DFT results

MACE-MPA-0 (machine-learned potential) gives Pb4CdSTe4 [R-3m] (+3% uniaxial strain along [1-100], other dimensions held) a lowest q = 0 optical phonon frequency ν_opt (minus sign if imaginary) of -32.99 cm-1.